| crystal | symmetry | theory | calculated band gap including spin-orbit coupling [eV] |
|---|---|---|---|
| TlAg2MnCl6 | P1 | r2SCAN+U+rVV10 | 0.00 |